According to r²SCAN, rhombohedral ZnLaAsO in R-3m (temperature: 300 K) has a median mean free path of heat carriers of 73 nm, a median velocity of the phonons responsible for heat conduction of 2.5 km s⁻¹ and a median τ of heat-carrying phonons of 27 ps.
According to r²SCAN, monoclinic K5Hf2F13 (potassium hafnium fluoride) in C2/m (temperature: 300 K) has a median mean free path of heat carriers of 10 nm, a median velocity of the phonons responsible for heat conduction of 1.9 km s⁻¹ and a median τ of heat-carrying phonons of 4.7 ps.
At the r²SCAN level, K2PbO3 in Pnma (at 300 K) shows a median mean free path of heat carriers of 9.0 nm, a median velocity of the phonons responsible for heat conduction of 1.9 km s⁻¹ and a median τ of heat-carrying phonons of 4.6 ps.
According to r2SCAN+U, triclinic FeS2O6 in P-1 (temperature: 300 K) has a median mean free path of heat carriers of 21 nm, a median velocity of the phonons responsible for heat conduction of 2.5 km s⁻¹ and a median τ of heat-carrying phonons of 6.7 ps.
At the r²SCAN level, orthorhombic Sc2Te (scandium telluride) in Pnma (temperature: 600 K) shows a median mean free path of heat carriers of 15 nm, a median velocity of the phonons responsible for heat conduction of 2.5 km s⁻¹ and a median τ of heat-carrying phonons of 6.0 ps.
According to r²SCAN, monoclinic CrOSe in C2/m (temperature: 300 K) has a median mean free path of heat carriers of 100 nm, a median velocity of the phonons responsible for heat conduction of 3.0 km s⁻¹ and a median τ of heat-carrying phonons of 35 ps.
At the r²SCAN level, rhombohedral SrZrB2O6 in R-3 (temperature: 600 K) shows a median mean free path of heat carriers of 6.6 nm, a median velocity of the phonons responsible for heat conduction of 3.0 km s⁻¹ and a median τ of heat-carrying phonons of 2.1 ps.
According to r2SCAN+rVV10, 4H-PbI2 (temperature: 300 K) has a median mean free path of heat carriers of 12 nm, a median velocity of the phonons responsible for heat conduction of 1.0 km s⁻¹ and a median τ of heat-carrying phonons of 11 ps.
According to r²SCAN, RhBO3 in R-3c (at 300 K) has a median mean free path of heat carriers of 150 nm, a median velocity of the phonons responsible for heat conduction of 4.5 km s⁻¹ and a median τ of heat-carrying phonons of 30 ps.
According to r²SCAN, wurtzite BeS (temperature: 600 K) has a median mean free path of heat carriers of 53 nm, a median velocity of the phonons responsible for heat conduction of 4.8 km s⁻¹ and a median τ of heat-carrying phonons of 9.0 ps.
According to r2SCAN+rVV10, orthorhombic RbAgThSe3 (rubidium silver thorium selenide) in Cmcm (temperature: 300 K) has a median mean free path of heat carriers of 22 nm, a median velocity of the phonons responsible for heat conduction of 1.5 km s⁻¹ and a median τ of heat-carrying phonons of 14 ps.
According to r2SCAN+rVV10, rhombohedral RbGdS2 (rubidium gadolinium sulfide) in R-3m (temperature: 600 K) has a median mean free path of heat carriers of 12 nm, a median velocity of the phonons responsible for heat conduction of 2.0 km s⁻¹ and a median τ of heat-carrying phonons of 5.7 ps.
According to r²SCAN, tetragonal PtAlO4 (platinum aluminum oxide) in I41md (temperature: 600 K) has a median mean free path of heat carriers of 53 nm, a median velocity of the phonons responsible for heat conduction of 3.7 km s⁻¹ and a median τ of heat-carrying phonons of 13 ps.
At the r²SCAN level, cubic Ba4Cu3ScO9 (barium copper scandium oxide) in Pm-3n (temperature: 600 K) shows a median mean free path of heat carriers of 16 nm, a median velocity of the phonons responsible for heat conduction of 2.9 km s⁻¹ and a median τ of heat-carrying phonons of 4.8 ps.
At the r2SCAN+U level, cubic Fe2Cu3CaSb2O12 in Pn-3 (temperature: 600 K) shows a median mean free path of heat carriers of 27 nm, a median velocity of the phonons responsible for heat conduction of 3.8 km s⁻¹ and a median τ of heat-carrying phonons of 5.7 ps.
According to r2SCAN+rVV10, Cd4TeS3 in R3m (at 300 K) has a median mean free path of heat carriers of 35 nm, a median velocity of the phonons responsible for heat conduction of 1.6 km s⁻¹ and a median τ of heat-carrying phonons of 23 ps.
According to r²SCAN, GaP in P42/mnm (at 300 K) has a median mean free path of heat carriers of 540 nm, a median velocity of the phonons responsible for heat conduction of 3.1 km s⁻¹ and a median τ of heat-carrying phonons of 150 ps.
At the r2SCAN+rVV10 level, rhombohedral TlErSe2 (thallium erbium selenide) in R-3m (temperature: 600 K) shows a median mean free path of heat carriers of 4.0 nm, a median velocity of the phonons responsible for heat conduction of 1.6 km s⁻¹ and a median τ of heat-carrying phonons of 2.8 ps.
According to r2SCAN+U, rhombohedral InCrO3 (indium chromium oxide) in R-3 (temperature: 300 K) has a median mean free path of heat carriers of 130 nm, a median velocity of the phonons responsible for heat conduction of 3.5 km s⁻¹ and a median τ of heat-carrying phonons of 30 ps.
According to r²SCAN, orthorhombic CaGeS2 in Pmc21 (temperature: 300 K) has a median mean free path of heat carriers of 8.7 nm, a median velocity of the phonons responsible for heat conduction of 2.5 km s⁻¹ and a median τ of heat-carrying phonons of 3.5 ps.
According to r²SCAN, La2MgPdO6 in P21/c (at 600 K) has a median mean free path of heat carriers of 23 nm, a median velocity of the phonons responsible for heat conduction of 3.0 km s⁻¹ and a median τ of heat-carrying phonons of 7.3 ps.
According to r2SCAN+U, orthorhombic FeLi3F6 (temperature: 300 K) has a median mean free path of heat carriers of 8.9 nm, a median velocity of the phonons responsible for heat conduction of 2.8 km s⁻¹ and a median τ of heat-carrying phonons of 2.9 ps.
According to r²SCAN, Ca2ZrS4 in Pbam (at 300 K) has a median mean free path of heat carriers of 9.9 nm, a median velocity of the phonons responsible for heat conduction of 2.9 km s⁻¹ and a median τ of heat-carrying phonons of 3.4 ps.
At the r2SCAN+U level, monoclinic CoY2GeO6 in P21/c (temperature: 600 K) shows a median mean free path of heat carriers of 19 nm, a median velocity of the phonons responsible for heat conduction of 3.5 km s⁻¹ and a median τ of heat-carrying phonons of 4.3 ps.